Calculated properties

Task: estimate the r2SCAN meta-GGA result for an O atom (bonded to 3 In and 1 Ga; 3.69 Å from the defect) at interstitial H (charge +1; as a hydroxyl; nearest metals Zn at 2.4 Å, Zn at 2.5 Å, Zn at 2.6 Å, In at 2.7 Å and Zn at 2.9 Å) in amorphous InGaZnO4 (remark: such values missed their lab check; a learned potential made the glass; includes a lasting rearrangement of the glass).
Answer: quadrupole coupling C_Q of ¹⁷O -3.00 MHz and field-gradient asymmetry η 0.27